Calculations on WO(C2H5)Cl3/W(110) with rev-vdW-DF2 (remark: some starts fell apart, so it may be short-lived) yield a net QTAIM charge on the adsorbate of -2.02 e, a ΔΦ (after minus before adsorption) at one adsorbate per 1.14 nm² of 0.19 eV and a highest harmonic wavenumber of the adsorbate of 2997 cm^-1.
Calculations on CF3C(O)CCO adsorbed on Cu(111) with rev-vdW-DF2 yield a net QTAIM charge on the adsorbate of -0.55 e, a ΔΦ (after minus before adsorption) at one adsorbate per 0.9 nm² of 0.21 eV and a highest harmonic wavenumber of the adsorbate of 2080 cm^-1.
With r2SCAN+rVV10, we obtain for atomic H adsorbed on bare TiN(111), ending in Ti (coverage 1.08 per nm²) (remark: the slab's magnetism is unchecked; the slab's magnetism is probably much exaggerated) a net atoms-in-molecules (Bader) charge on the adsorbate of -0.73 e, a ΔΦ_ads of -0.02 eV and an absolute net spin population of the adsorbate from Hirshfeld analysis of 0.02 μB.
Calculations on C2H2 on an a-HfO2 surface with an OH density of 6.7 nm⁻² (non-dissociative adsorption, θ = 0.84 nm⁻²) with r2SCAN+rVV10 (remark: one small patch, and a learned potential made the glass; some Bader basins are ill defined) yield a net atoms-in-molecules (Bader) charge on the adsorbate of 0.01 e.
With r2SCAN+rVV10, we obtain for CF4 adsorbed on the fluorinated α-Al2O3(0001) surface with a bridging F density of 15.3 nm⁻² (non-dissociative adsorption, θ = 0.73 nm⁻²) a net atoms-in-molecules (Bader) charge on the adsorbate of 0.00 e and a shift in the local vacuum level above the surface upon adsorption of -0.01 eV.
Calculations on SiH2(NHtBu)2 adsorbed on Si(100)-(2×1), with one F on each dimer atom (non-dissociative adsorption, θ = 0.42 nm⁻²) with r2SCAN+rVV10 yield a net atoms-in-molecules (Bader) charge on the adsorbate of 0.11 e and a shift in the local vacuum level above the surface upon adsorption of -0.42 eV.
With r2SCAN+rVV10, we obtain for CoCp(CO)2 adsorbed on Ru(0001), with a quarter layer of O in hcp hollows (2×2) (non-dissociative adsorption, θ = 0.99 nm⁻²) a net atoms-in-molecules (Bader) charge on the adsorbate of -0.73 e and a ΔΦ_ads of -0.95 eV.
With rev-vdW-DF2, we obtain for CH3N(C)CH2CH2N adsorbed on NiAl(110) exposing both Al and Ni atoms a net QTAIM charge on the adsorbate of -1.93 e, a ΔΦ (after minus before adsorption) at one adsorbate per 0.94 nm² of -1.20 eV and a highest harmonic wavenumber of the adsorbate of 3038 cm^-1.
With rev-vdW-DF2, we obtain for SiH3/Ir(111) (remark: some starts fell apart, so it may be short-lived) a net QTAIM charge on the adsorbate of 0.43 e, a ΔΦ (after minus before adsorption) at one adsorbate per 1.03 nm² of -0.03 eV and a highest harmonic wavenumber of the adsorbate of 2111 cm^-1.
With r2SCAN+rVV10, we obtain for SiH2(NEt2)2 adsorbed on a free monolayer of MoS2, with one top S in 16 missing (non-dissociative adsorption, θ = 0.72 nm⁻²) (remark: the gap nearly closes, so it's sensitive to the cell and method) a net atoms-in-molecules (Bader) charge on the adsorbate of 0.04 e and a shift in the local vacuum level above the surface upon adsorption of 0.02 eV.
With rev-vdW-DF2, we obtain for CH3NCH/Mo(110) a net QTAIM charge on the adsorbate of -1.00 e, a ΔΦ (after minus before adsorption) at one adsorbate per 1.12 nm² of -0.60 eV and a highest harmonic wavenumber of the adsorbate of 3005 cm^-1.
Calculations on cyclo[C(CH)CCCHCH] adsorbed on Si-terminated PtSi(011) (axes b < a < c) with rev-vdW-DF2 yield a net QTAIM charge on the adsorbate of -1.49 e, a ΔΦ (after minus before adsorption) at one adsorbate per 1.58 nm² of -0.38 eV and a highest harmonic wavenumber of the adsorbate of 3130 cm^-1.
Calculations on SiC/Rh(111) with rev-vdW-DF2 yield a net QTAIM charge on the adsorbate of 0.04 e, a ΔΦ (after minus before adsorption) at one adsorbate per 1.01 nm² of -0.08 eV and a highest harmonic wavenumber of the adsorbate of 664 cm^-1.
With rev-vdW-DF2, we obtain for PH2 adsorbed on CoSi(100) exposing both Co and Si atoms a net QTAIM charge on the adsorbate of -0.36 e, a ΔΦ (after minus before adsorption) at one adsorbate per 1.17 nm² of -0.26 eV and a highest harmonic wavenumber of the adsorbate of 2329 cm^-1.
Calculations on PH3 adsorbed on clean Ge(100)-(2×2), primitive cell, buckled dimers (non-dissociative adsorption, θ = 0.78 nm⁻²) with r2SCAN+rVV10 yield a net atoms-in-molecules (Bader) charge on the adsorbate of 0.18 e and a shift in the local vacuum level above the surface upon adsorption of -0.64 eV.
Calculations on pyridine adsorbed on hydroxylated bixbyite In2O3(111), with 3.4 bridging OH per nm² (non-dissociative adsorption, θ = 0.56 nm⁻²) with r2SCAN+rVV10 yield a net atoms-in-molecules (Bader) charge on the adsorbate of 0.06 e and a shift in the local vacuum level above the surface upon adsorption of -0.30 eV.
With r2SCAN+rVV10, we obtain for Si(nPr)(OMe)3 adsorbed on amorphous SiO2 with 2.1 OSiMe3 and 2.1 OH per nm² (non-dissociative adsorption, θ = 0.69 nm⁻²) (remark: one small patch, and a learned potential made the glass; the surface is metastable, as it has a lower form) a net atoms-in-molecules (Bader) charge on the adsorbate of 0.02 e and a shift in the local vacuum level above the surface upon adsorption of -0.27 eV.
Calculations on MoO(NH2)/β-Mo2N(001) (mixed Mo/N termination) with rev-vdW-DF2 yield a net QTAIM charge on the adsorbate of -0.64 e, a ΔΦ (after minus before adsorption) at one adsorbate per 1.08 nm² of -0.23 eV and a highest harmonic wavenumber of the adsorbate of 3408 cm^-1.
Calculations on CH4/RuAl(100) (Al termination, CH3 precoverage 7.4 nm⁻²) (simulation cell of 1.07 nm² in the surface plane) with rev-vdW-DF2 yield a net QTAIM charge on the adsorbate of -0.01 e, a work-function difference between the surface with and without the adsorbate of -0.01 eV and a highest harmonic wavenumber of the adsorbate of 3060 cm^-1.
With r2SCAN+rVV10, we obtain for HfCl4/Ni(100), clean surface (non-dissociative adsorption, θ = 1.04 nm⁻²) a net atoms-in-molecules (Bader) charge on the adsorbate of -0.42 e, a ΔΦ_ads of -0.17 eV and an absolute net spin population of the adsorbate from Hirshfeld analysis of 0.03 μB.
Calculations on CCCCC adsorbed on Si-terminated NbSi2(10-12) with rev-vdW-DF2 yield a net QTAIM charge on the adsorbate of -3.98 e, a ΔΦ (after minus before adsorption) at one adsorbate per 1.53 nm² of -0.12 eV and a highest harmonic wavenumber of the adsorbate of 1754 cm^-1.
Calculations on SiH2Cl/NiSi(111) (Ni/Si termination, acac precoverage 1.9 × 10¹⁴ cm⁻²) (1.54 nm² cell, acac: acetylacetonate) with rev-vdW-DF2 yield a net QTAIM charge on the adsorbate of -0.31 e, a work-function difference between the surface with and without the adsorbate of 0.05 eV and a highest harmonic wavenumber of the adsorbate of 2134 cm^-1.
With r2SCAN+rVV10, we obtain for hexafluoroacetylacetone (enol) adsorbed on bare monoclinic WO3(001) (non-dissociative adsorption, θ = 0.92 nm⁻²) a net atoms-in-molecules (Bader) charge on the adsorbate of 0.01 e and a shift in the local vacuum level above the surface upon adsorption of -0.48 eV.
Calculations on SiBrCH3 adsorbed on Si-terminated TaSi2(10-12) with rev-vdW-DF2 yield a net QTAIM charge on the adsorbate of -0.06 e, a ΔΦ (after minus before adsorption) at one adsorbate per 1.53 nm² of -0.06 eV and a highest harmonic wavenumber of the adsorbate of 3031 cm^-1.
With rev-vdW-DF2, we obtain for Al(acac)Cl adsorbed on Al/Sc-terminated Al3Sc(111) (acac: acetylacetonate) (remark: some starts fell apart, so it may be short-lived) a net QTAIM charge on the adsorbate of -0.56 e, a ΔΦ (after minus before adsorption) at one adsorbate per 1.16 nm² of -0.49 eV and a highest harmonic wavenumber of the adsorbate of 3072 cm^-1.